Compound	Case	Method	Remark	Energy relative to the adsorbed state H* [eV]
H absorbed interstitially just under the Al-terminated NiAl(100) surface	H coverage of 1.5 atoms/nm², most favorable site at most 2.15 Å beneath the surface	BEEF-vdW on rescaled rev-vdW-DF2 geometries	the same calculation in rev-vdW-DF2 missed its lab check on pure metals	1.47
hydrogen interstitial in the subsurface region of Mo(111)	9.7 H/nm² adlayer (5 per cell), weakest-bound atom placed in its most stable position 2.15 to 4.3 Å beneath the surface, all others adsorbed	BEEF-vdW on rescaled rev-vdW-DF2 geometries	the same calculation in rev-vdW-DF2 missed its lab check on pure metals	0.95